{"compound": "W4SSe7", "space_group": "P3m1, #156", "system": "ε_biax = +1.2% in the (0001) plane", "method": "PBE+D3(BJ)", "cell length a [Å]": 3.303, "lattice parameter c [Å]": 25.30, "crystal density [g/cm3]": 9.169, "average nearest-neighbor distance ⟨dNN⟩ [Å]": 2.523, "smallest first-neighbour distance of selenium [Å]": 2.540, "longest center-to-vertex distance in the Se coordination polyhedron [Å]": 2.548}
{"compound": "Rb2Fe2ZnO4", "space_group": "C2/c, #15", "method": "PBE+U", "net spin moment [μB/atom]": 0.0}
{"compound": "niobium dioxide", "space_group": "C2/m, #12", "method": "DFT-PBEsol", "cell length a [Å]": 13.13, "lattice parameter b [Å]": 3.866, "lattice parameter c [Å]": 6.748, "crystal density [g/cm3]": 5.199, "average nearest-neighbor distance ⟨dNN⟩ [Å]": 1.926, "β angle of the conventional unit cell [degrees]": 111.2, "measured": "NbO2 (tetragonal, I41/a): density 5.9 g/cm³ (theoretical density)"}
{"compound": "NaCuMgTe2", "space_group": "P-4m2, #115", "method": "SCAN", "volume [Å³/atom]": 27}
{"compound": "Pt2SSe3", "system": "nanosheet", "method": "hybrid DFT (HSE06)", "calculated lowest direct band-gap energy E_dir [eV]": 2.217}
{"compound": "ScAlSi2O7", "space_group": "C2, #5", "method": "DFT (r2SCAN)", "hole effective mass mh* harmonically averaged over directions [m_0]": 2.503, "G_Hill [GPa]": 81.90, "Hill Young's modulus EH [GPa]": 213.6, "Poisson's ratio (Voigt–Reuss–Hill average)": 0.304, "polycrystalline longitudinal elastic wave velocity vl [km/s]": 9.150}
{"compound": "Hf2TiNbN4", "space_group": "Cmmm, #65", "method": "DFT (r2SCAN)", "density of states within about 0.4 eV of the Fermi energy [states/eV per atom]": 0.386, "ΔE relative to the P2/m configuration [meV per atom]": 4.917}
{"compound": "In4Ga3PAs6", "space_group": "R3m, #160", "system": "ε_[0001] = -1%, uniaxial", "method": "DFT-PBE", "volume [Å³/atom]": 27}
{"compound": "arsenic pentafluoride", "space_group": "I4/m, #87", "system": "ε_biax = +0.5% in the (001) plane", "method": "rev-vdW-DF2", "lattice parameter c [Å]": 3.874, "crystal density [g/cm3]": 3.474, "longest center-to-vertex distance in the F coordination polyhedron [Å]": 1.937, "ε⊥ (normal to the (001) plane) [%]": -0.034}
{"compound": "PbTi2SnO6", "space_group": "P4mm, #99", "system": "ε_biax = -0.75% in the (110) plane", "method": "DFT-PBEsol", "volume [Å³/atom]": 13}
{"compound": "PbSn3Se8", "space_group": "Cmmm, #65", "method": "DFT-PBEsol", "density of states within about 0.4 eV of the Fermi energy [states/eV per atom]": 0.506}
{"compound": "EuPd2Zn2Al", "space_group": "P6/mmm, #191", "method": "PBE+U", "cell length a [Å]": 9.404, "lattice parameter c [Å]": 4.406}
{"compound": "bismuth nickelate", "space_group": "R3c, #161", "method": "DFT-PBE", "bulk modulus K [GPa]": 123}
{"compound": "BaLa2Ni2O7", "space_group": "I4/mmm", "method": "PBE+U", "ΔEf [eV per atom]": -2.6}
{"compound": "Mo2ReS6", "space_group": "Cm, #8", "system": "-4.5% biaxial strain parallel to (001), zero out-of-plane strain", "method": "PBE+D3(BJ)", "calculated VBM–CBM gap [eV]": 0.0}
{"compound": "Y4Se3", "space_group": "R-3m", "method": "WC", "density of states within about 0.2 eV of the Fermi energy [states/eV per atom]": 0.580}